r2SCAN meta-GGA predicts that a neutral Rh-on-Ti antisite in Mg3TiRh4 (R-3m) (32-atom cell, from the pure elements) has a defect formation enthalpy ΔHf of 3.20 eV.